Simulation summary

formula; theory; remark; result
the gas-phase insertion MoO2Br2 + SiF2 → MoO2(SiBrF2)Br; PW6B95-D3(BJ)//ωB97X-D3(BJ); "the same calculation in ωB97M-V missed its lab check on transition metals' reaction enthalpies; a species has a lower, rearranged form"; ΔH_rxn at 298 K -93.6 kJ/mol
gas-phase reaction MoCp(allyl)(CO)2 + H2 → MoCpH(CO)2 + propene; CCSD(T)//PBE0-D3(BJ); "not checked against measurements; a ground state's spin is unsure"; enthalpy of reaction at 298 K 146.7 kJ/mol